Q: What does DFT-HSE06 give for Pd5Ag4Zn (P4/mmm)?
A: The calculated energy band gap is 0.00 eV.

Task: estimate the DFT-r2SCAN result for the Hg<sub>4</sub>BeTe<sub>5</sub> (010) surface (Cm) (6.7 Å film).
Answer: calculated energy band gap 1.20 eV

Task: estimate the PBEsol+DMFT result for the (001) surface of Ni2SnSb (Pmmn) (13.5 Å film).
Answer: calculated energy band gap 0.00 eV

Q: What does DFT-HSE06 give for the (010) surface of LaCuO3 (Pbcm) (19.0 Å film)?
A: The calculated energy band gap is 1.94 eV.

Task: estimate the DFT-PBEsol result for the AlPd<sub>7</sub>Ge<sub>2</sub> (100) surface (I4/mmm) (8.0 Å film).
Answer: calculated energy band gap 0.00 eV

Q: What does DFT-r2SCAN give for Rh<sub>3</sub>Ti (Pm-3m)?
A: The calculated energy band gap is 0.00 eV.
Experimentally, Rh3Ti (Pm-3m) has a band gap of 0 eV (a metal, no gap).

Q: What does rVV10 give for a slab cut parallel to the (110) plane of W<sub>5</sub>As<sub>4</sub> (about 14 Å thick, with Bi for the outermost As)?
A: The calculated energy band gap is 0.00 eV.

Task: estimate the HSEsol result for the CaNaClBr<sub>2</sub> (100) surface (Cmcm) (8.2 Å film).
Answer: calculated energy band gap 4.66 eV

Task: estimate the DFT-HSE06 result for the WVGeSi<sub>3</sub> (110) surface (P4mm) (4.5 Å film).
Answer: calculated energy band gap 0.00 eV

Task: estimate the DFT-r2SCAN result for In2GaP3 (P-4m2).
Answer: calculated energy band gap 1.21 eV

Q: What does HISS give for the MnPdSrGe<sub>2</sub> (100) surface (I-4m2) (4.3 Å film)?
A: The calculated energy band gap is 0.00 eV.

Q: What does BEEF-vdW give for the FeHfGe (001) surface (I4/mmm) (19.7 Å film)?
A: The calculated energy band gap is 0.00 eV.

Task: estimate the DFT-r2SCAN result for the (100) surface of Pd2In (Pnma) (8.4 Å film).
Answer: calculated energy band gap 0.00 eV

Task: estimate the HISS result for the Al<sub>2</sub>GaP<sub>3</sub> (110) surface (C222<sub>1</sub>) (5.2 Å film).
Answer: calculated energy band gap 2.67 eV

Task: estimate the DFT-PBEsol result for the CoZr<sub>2</sub>Si (010) surface (Pmc2<sub>1</sub>) (15.9 Å film).
Answer: calculated energy band gap 0.00 eV

Task: estimate the PBEsol+DMFT result for Cu<sub>3</sub>Ti<sub>2</sub> (I4/mmm).
Answer: calculated energy band gap 0.00 eV

Task: estimate the DFT-r2SCAN result for the GaInSSe (100) surface (Pmn2<sub>1</sub>) (5.8 Å film).
Answer: calculated energy band gap 1.40 eV

Q: What does PBEsol+D3(BJ) give for In<sub>2</sub>Ga<sub>2</sub>As<sub>3</sub>Sb (Cmm2)?
A: The calculated energy band gap is 0.00 eV.

Q: What does DFT-HSE06 give for the Pt<sub>4</sub>BaSi<sub>4</sub> (100) surface (I4/m) (16.9 Å film)?
A: The calculated energy band gap is 0.00 eV.

Task: estimate the PBEsol+DMFT result for FeRuSrO<sub>6</sub> (P312).
Answer: calculated energy band gap 0.55 eV

Q: What does HISS give for the Cu<sub>2</sub>NiMg<sub>4</sub> (0001) surface (R-3m) (21.0 Å film)?
A: The calculated energy band gap is 0.00 eV.

Task: estimate the DFT-HSE06 result for a (10-10) film of Pd4Cu3Ga2 (about 7 Å thick (on the ordered crystal's own axes), with Mn for the outermost Cu).
Answer: calculated energy band gap 0.00 eV

Q: What does DFT-HSE06 give for the (311) surface of Cu3Ge (Pm-3m) (5.5 Å film)?
A: The calculated energy band gap is 0.00 eV.

Q: What does DFT-HSE06 give for SnSrO<sub>3</sub> (Imma)?
A: The calculated energy band gap is 3.42 eV.
In experiments on SnSrO3 (orthorhombic perovskite, Pnma), the band gap is 4.27 eV (indirect).